Simulation summary

Compound  Symmetry  Method  Result
Be₃LaP₃  Pnma  r²SCAN  La-5d N(EF) per eV per La atom 0.041; La-4f N(EF) per eV per La atom 0.005; P-3p N(EF) per eV per P atom 0.017
TaTiGeC  P6₃mc  r²SCAN  Ti-3d N(EF) per eV per Ti atom 0.80; Ta-5d N(EF) per eV per Ta atom 0.67; Ge-4s N(EF) per eV per Ge atom 0.031; Ge-4p N(EF) per eV per Ge atom 0.26; C-2p N(EF) per eV per C atom 0.070